Calculated properties

With DFT (r2SCAN), we obtain for the Σ35 (513)[11-2] symmetric tilt grain boundary in fcc Cu (stretched perpendicular to the GB plane at 0 K, in-plane lattice parameters fixed, bicrystal of 40 sites, 4.4 Å minimum width, GBs 12 Å apart, energy cutoff of 450 eV, strain measured from the undoped bicrystal length, tension taken as positive) (remark: not fully relaxed) a normal stress under 22.5% tensile strain of 11.9 GPa, a normal stress under 24% tensile strain of 13.1 GPa and a normal stress under 27% tensile strain of 12.8 GPa.
Calculations on a perfect crystal of hcp Ru (strained in tension perpendicular to (11-21) at 0 K, lateral lattice vectors frozen, shear not allowed, minimal cell and hence no slip, tensile stress > 0) with DFT (PBEsol) yield a normal stress under 18% tensile strain of 49.7 GPa, a normal stress under 21% tensile strain of 50.0 GPa, a normal stress under 21.75% tensile strain of 49.8 GPa, a normal stress under 22.5% tensile strain of 49.6 GPa, a normal stress under 24% tensile strain of 48.9 GPa and a normal stress under 27% tensile strain of 47.1 GPa.
With DFT (r2SCAN), we obtain for the Σ11 (113)[1-10] symmetric tilt grain boundary in fcc Ir (stretched perpendicular to the GB plane at 0 K, in-plane lattice parameters fixed, bicrystal of 22 sites, 2.7 Å minimum width, GBs 13 Å apart, energy cutoff of 450 eV, strain measured from the undoped bicrystal length, tension taken as positive) (remark: not fully relaxed; a rearranged structure's, as it has already given way in part) a normal stress under 21.75% tensile strain of 26.7 GPa, a normal stress under 22.5% tensile strain of 24.4 GPa, a normal stress under 27% tensile strain of 22.5 GPa and a normal stress under 30% tensile strain of 22.3 GPa.